Task: estimate the rev-vdW-DF2 result for the reaction CHCHCHCHCCHCH* → CHCHCCHCH* + C2H2* on Rh(100) (remark: this method missed its lab check).
Answer: activation barrier from the adsorbed reactant 0.88 eV

Q: What does optB88-vdW//rev-vdW-DF2 give for the reaction Al(N(CH3)2)(Me-amd)* → Al(N(CH3)2)* + Me-amd* on Al/Cu-terminated η2-CuAl(001) (axes b < c < a) (Me-amd: N,N'-dimethylacetamidinate) (remark: the same calculation in rev-vdW-DF2 missed its lab check; the saddle has no imaginary mode on a rigid slab; DFT didn't follow the whole path)?
A: The activation barrier from the adsorbed reactant is 1.22 eV.